a-InGaZnO4 (low density, 5.24 g/cc), O atom (bonded to 4 In; 2.94 Å from the defect) at an O vacancy holding one H (charge +1; as H on metal; the missing O was bonded to 1 In and 2 Zn; nearest metals Zn at 1.8 Å, In at 2.2 Å, Zn at 2.9 Å, Ga at 3.1 Å and Ga at 3.2 Å); HSE06 on r2SCAN geometries (remark: such values missed their lab check; a learned potential made the glass); ¹⁷O quadrupolar coupling constant C_Q: 2.43 MHz